DFT results

Calculations on the band of the bend of OH bonded to Ge (the higher in wavenumber of 2 such; one mode per cell) at the reacting site after the step Ge-O-H* + HfCl4 → Ge-O-HfCl3* + HCl (earlier: GeCl4 binds at O-H and loses Cl as HCl, then H2O replaces the grafted group's Cl with OH, releasing HCl (three times)) on α-cristobalite SiO2(101) surface with 4.9 single silanol groups per nm² (1.6 nm² per periodic cell) with rev-vdW-DF2 (remark: such values missed their lab check in r2SCAN+rVV10; the product may have lower forms) yield a harmonic vibrational frequency of 1254 cm⁻¹.